Simulation summary

compound & system & functional & remark & lg of the substrate-to-substrate uptake rate ratio, Ru(0001) divided by SiOCH, T = 250 °C \\
\hline
clean Ru(0001) vs. methylated amorphous SiO₂ as a proxy for SiOCH, with Si-CH₃ and OH densities of 2.8 and 1.4 nm⁻² & initial uptake of bis(ethylcyclopentadienyl)ruthenium after the inhibitor C6H6 (100 Pa; a layer with a one-molecule gap in each cell wherever it stays), partial pressure of the precursor: 10 Pa & transition-state theory on r2SCAN+rVV10 (no better than guessing on published processes) & this method missed its lab check on sticking probabilities; first steps on ideal surfaces, not a film's selectivity; one patch of a glass that a learned potential made; the slab may have a lower form; this approach missed its lab check on selectivity; uptake on Ru(0001) is rough; uptake on SiOCH may be too high & 14.4 \\